Calculated properties

Within DFT-r2SCAN, Y3Te3S (I4132) is found to have an average interband ε_2 from 800 to 2500 nm of 5.0, an average C_abs/V of a small sphere in water (λ = 700–1350 nm) of 8.7 μm² per μm³ and an average C_abs/V of a small sphere in water (λ = 400–700 nm) of 11.8 μm² per μm³.
Within r²SCAN+rVV10, Ta3B2 (P4/mbm) is found to have a rigidity modulus of 203 GPa and a Young's modulus of 489 GPa.
intermetallic Fe4Pd5 (I4/mmm) was studied in DFT-r2SCAN, where its energy width of the hyperbolic regime equals 0.00 eV, its chroma C* equals 1, its CIE 1976 lightness (L*) equals 83, its a* equals 0.00, its CIELAB b* equals 1 and its smallest principal plasma frequency ħω_p equals 5.68 eV.
Within Boltzmann equation in r²SCAN+rVV10, with K's mass set to 133, potassium zinc telluride (K2ZnTe2) (Ibam) (temperature: 300, mass of: K, mass: 133.0) is found to have a r2SCAN Boltzmann-transport lattice thermal conductivity κ_lat at 300 K, averaged over x, y and z, with the mass of one element artificially changed of 0.83 W/m-K, a phonon thermal conductivity κ_ph in the highest-κ direction at 300 K, from the Boltzmann equation with r2SCAN and a modified mass for one element of 1.09 W/m-K, a lattice thermal conductivity along the least conductive direction at 300 K (BTE, r2SCAN, one element's atomic mass modified) of 0.65 W/m-K, a ratio of maximum to minimum directional lattice thermal conductivity at 300 K from the Boltzmann transport equation with r2SCAN and an altered atomic mass for one element of 1.67, an isotopically pure average lattice thermal conductivity at 300 K (r2SCAN, BTE, one element's mass changed) of 0.83 W/m-K and a mean fractional linewidth ⟨Γ/ω⟩ at T = 300 K from the phonon BTE (r2SCAN, one element assigned a different mass) of 3.32 %.